Calculated properties

1. triclinic C28H8F10S4 (space group P-1): HSE06 computed electronic band gap 1.86 eV
2. Mn2Pd3O8 (space group C2/m): HSE06 computed electronic band gap 2.02 eV
3. monoclinic C6H7N3O2 (space group P21/c): HSE06 computed electronic band gap 2.77 eV
4. Ag2AlSnSe4 (space group I-4): HSE06 computed electronic band gap 0.00 eV